Formula & Symmetry & Theory & N-type doping limit below the conduction-band bottom [eV] & P-type doping limit above the valence-band top [eV] & Lower doping limit [eV] \\
\hline
tetragonal Al$_{2}$SiTe & I$\bar{4}$2d & the study of doping limits (r²SCAN, against HSE06's band edges) & 0.06 & 0.49 & 0.06 \\